Simulation summary

| Formula | Case | Functional | Remark | Reaction energy of the ligand's uptake [eV] |
|---|---|---|---|---|
| fluorinated β-Ga₂O₃(010), θ(F) = 11.6 nm⁻² | reaction Ga* + F* + C2H6(g) → Ga(C2H5)* + HF(g) at a top Ga atom (originally bonded to 3 F and 2 O), cell area 1.37 nm² | HSE06-D3(BJ)//r2SCAN+rVV10 | not checked against measurements; the surface is metastable, as it has a lower form | 0.68 |